1. Ca6GaAl (I4/mmm): DFT (LDA) (remark: doubtful: it includes the strain energy of another functional's geometry) E_form -0.17 eV/atom
2. TaMoS3Se (Pmc21), sheet, 1 layer: MS0 (remark: doubtful: it includes the strain energy of another functional's geometry) E_form -0.87 eV/atom
3. Sc4PtAu2Zn (R-3m): vdW-DF2 (remark: doubtful: it includes the strain energy of another functional's geometry) E_form -0.81 eV/atom
4. Sr3CaRu2O9 (P21/c): hybrid DFT (HSE06) (remark: not the ground state; doubtful: it includes the strain energy of another functional's geometry) E_form -2.19 eV/atom
5. KTlCu2Cl4 (I222): WC (remark: doubtful: it includes the strain energy of another functional's geometry) E_form -0.97 eV/atom
6. Sc4SbTe2S2 (C2/m): PET-OMat-S (machine-learned potential) E_form -1.41 eV/atom
7. VW (P4/nmm): hybrid DFT (HSE06) (remark: doubtful: it includes the strain energy of another functional's geometry) E_form -0.07 eV/atom
8. Ag8Ga (I4/mmm): DFT (PBEsol) E_form -0.02 eV/atom